Simulation summary

α-cristobalite SiO2(101) with 4.9 single silanols per nm², reaction O-H* + Mg(EtCp)2 → O-Mg(EtCp)* + EtCpH (first ligand exchange), 1.63 nm² cell; transition-state theory on HSE06-D3(BJ)//r2SCAN+rVV10 with a ωB97M-V cluster correction (remark: r2SCAN+rVV10 missed its lab check on barriers; the products lie above the transition state); log10 surface reaction rate constant (s⁻¹, from the adsorbed state, 100 °C) 9.1; log10 surface reaction rate constant (s⁻¹, from the adsorbed state, 200 °C) 9.9; log10 surface reaction rate constant (s⁻¹, from the adsorbed state, 300 °C) 10.4; log10 surface reaction rate constant (s⁻¹, from the adsorbed state, 400 °C) 10.8